DFT results

* one H substituting for O in amorphous In-Sn-Zn oxide (In:Sn:Zn = 4:1:1), charge +1, with H bonded to Sn at 2.01 Å, In at 2.10 Å, Sn at 2.18 Å, and 2.59 Å from the nearest O: r2SCAN (remark: a learned potential made the glass; this method's wavenumbers just missed their lab check) highest harmonic wavenumber of H 1115 1/cm, Bader charge of the hydrogen atom -0.50 e